When As on Se's site in CsOsRe2Se4Cl3 in Cc is calculated with r2SCAN+rVV10, against HSE06's band edges, the deepest defect level measured from the nearest band edge is 1.18 eV, the defect donor level below the conduction band edge is 2.08 eV, the acceptor level position above Ev is 1.18 eV, the classical carrier capture barrier ΔEb is 0.76 eV and the E_peak of the acceptor emission is 1.09 eV.
When a germanium substitutional on phosphorus in Sr₃P₂ in C2/m is calculated with r2SCAN+rVV10, against HSE06's band edges, the deepest defect level measured from the nearest band edge is 0.99 eV, the Ge donor ionization energy is 1.71 eV and the EA − EV for Ge is 1.26 eV.
When a nitrogen substitutional on oxygen in ZnLi₆O₄ in P4₂/nmc is calculated with r2SCAN+rVV10, against HSE06's band edges, the deepest defect level measured from the nearest band edge is 2.69 eV, the defect donor level below the conduction band edge is 4.49 eV and the dopant acceptor ionization energy EA − EV is 2.69 eV.
We ran a hydrogen-like model (on r2SCAN+rVV10's band mass) on a zinc substitutional on gallium in 4H-GaSe (remark: a hydrogen-like estimate) and found that its deepest defect level measured from the nearest band edge is 0.06 eV and its acceptor level position above Ev is 0.06 eV.
When an interstitial magnesium atom in Nb₈Cu₂O₂₁ in C2/m is calculated with r2SCAN, against HSE06's band edges, the deepest defect level measured from the nearest band edge is 0.33 eV.
When an interstitial strontium atom in MgCa₂O₃ in P3̄m1 is calculated with r2SCAN, against HSE06's band edges, the deepest defect level measured from the nearest band edge is 1.24 eV.
When a lithium substitutional on zinc in ZnTe in P6₄22 is calculated with a hydrogen-like model (on r2SCAN+rVV10's band mass) (remark: a hydrogen-like estimate), the deepest defect level measured from the nearest band edge is 0.02 eV and the acceptor level position above Ev is 0.02 eV.
When a lithium substitutional on zinc in ordered Cd₀.₂Zn₀.₈Te in P3m1 is calculated with r2SCAN+rVV10, against HSE06's band edges, the deepest defect level measured from the nearest band edge is 0.19 eV, the defect donor level below the conduction band edge is 1.82 eV and the dopant acceptor ionization energy EA − EV is 0.19 eV.
We ran a hydrogen-like model (on r2SCAN's band mass) on an interstitial magnesium atom in LiNbO3-type SnZnO₃ in R3c (remark: a hydrogen-like estimate) and found that its deepest defect level measured from the nearest band edge is 0.05 eV.
When a sodium substitutional on lanthanum in La₂O₄ in C2/m is calculated with r2SCAN, against HSE06's band edges, the deepest defect level measured from the nearest band edge is 1.67 eV, the defect PL peak position is 2.43 eV and the classical carrier capture barrier ΔEb is 1.25 eV.
We ran r2SCAN, against HSE06's band edges on a potassium substitutional on barium in HfBa₄O₆ in R3̄c and found that its deepest defect level measured from the nearest band edge is 0.62 eV and its acceptor level position above Ev is 0.62 eV.
We ran r2SCAN, against HSE06's band edges on Zn on Ga's site in Ag2Ga2SeS3 in C2 and found that its deepest defect level measured from the nearest band edge is 0.11 eV and its dopant acceptor ionization energy EA − EV is 0.11 eV.
We ran r2SCAN+rVV10, against HSE06's band edges on an interstitial gallium atom in Bi₃SbTe₆ in P2₁/m and found that its deepest defect level measured from the nearest band edge is 0.30 eV.
We ran a hydrogen-like model (on r2SCAN+rVV10's band mass) on Mg on In's site in zinc-blende InAs in F-43m (remark: a hydrogen-like estimate) and found that its deepest defect level measured from the nearest band edge is 0.02 eV and its ionisation energy of the Mg acceptor (EA − E_VBM) is 0.02 eV.
When a beryllium substitutional on boron in chalcopyrite CuBSe₂ in I4̄2d is calculated with a hydrogen-like model (on r2SCAN's band mass) (remark: a hydrogen-like estimate), the deepest defect level measured from the nearest band edge is 0.07 eV and the acceptor level position above Ev is 0.07 eV.
We ran r2SCAN, against HSE06's band edges on an interstitial iron atom in MoSr₃O₆ in R3̄ and found that its deepest defect level measured from the nearest band edge is 1.90 eV.
When a gallium substitutional on magnesium in zinc blende MgSe in F4̄3m is calculated with r2SCAN+rVV10, against HSE06's band edges, the deepest defect level measured from the nearest band edge is 1.22 eV and the Ga donor ionization energy is 1.22 eV.
We ran r2SCAN, against HSE06's band edges on an interstitial aluminum atom in NbSnO₄ in Cm and found that its deepest defect level measured from the nearest band edge is 0.42 eV.
We ran r2SCAN, against HSE06's band edges on an interstitial magnesium atom in ordered Ga₀.₅Al₁.₅O₃ in R3̄ and found that its deepest defect level measured from the nearest band edge is 1.26 eV.
We ran r2SCAN, against HSE06's band edges on a native aluminum interstitial in Al₅La₃O₁₂ garnet and found that its deepest defect level measured from the nearest band edge is 1.27 eV.
When an interstitial hydrogen atom in BiAl₂P in I4̄2d is calculated with r2SCAN+rVV10, against HSE06's band edges, the deepest defect level measured from the nearest band edge is 0.51 eV, the defect donor level below the conduction band edge is 0.94 eV, the acceptor level position above Ev is 0.51 eV and the E_f(H_i⁺, EF = E_VBM) is 1.03 eV.
We ran a hydrogen-like model (on r2SCAN+rVV10's band mass) on Pb on Bi's site in Bi2MgTe4 in R-3m (remark: a hydrogen-like estimate) and found that its deepest defect level measured from the nearest band edge is 0.00 eV and its dopant acceptor ionization energy EA − EV is 0.00 eV.
We ran r2SCAN, against HSE06's band edges on an interstitial silver atom in ordered Mg₂.₅Zn₀.₅N₂ in Pmmn and found that its deepest defect level measured from the nearest band edge is 0.46 eV.
We ran r2SCAN+rVV10, against HSE06's band edges on interstitial Fe in Hg2ZnSe3 in Cc and found that its deepest defect level measured from the nearest band edge is 0.21 eV.